{"compound": "clean Cu(111) surface versus an a-SiO2 surface with 4.1 OH groups per nm²", "system": "initial uptake of HfCl4 after the inhibitor diethyl sulfide (100 Pa; a full layer wherever it stays), precursor gas at 10 Pa", "method": "transition-state theory on rev-vdW-DF2//r2SCAN+rVV10 (no better than guessing on published processes)", "remark": "this method missed its lab check on sticking probabilities; first steps on ideal surfaces, not a film's selectivity; one patch of a glass that a learned potential made; the limits are for a further step that takes 1 s or no time; the slab has a lower form; this approach missed its lab check on selectivity; uptake on Cu(111) is rough", "lower bound on the uptake rate on Cu(111) relative to that on SiO2 at 150 °C, as log10": -8.7, "lower bound on the uptake rate on Cu(111) relative to that on SiO2 at 250 °C, as log10": -9.8, "lower bound on the uptake rate on Cu(111) relative to that on SiO2 at 350 °C, as log10": -10.1, "upper limit of log10(R_Cu(111)/R_SiO2) for uptake at 150 °C": 0.1, "upper limit of log10(R_Cu(111)/R_SiO2) for uptake at 250 °C": 0.4, "upper limit of log10(R_Cu(111)/R_SiO2) for uptake at 350 °C": 0.9}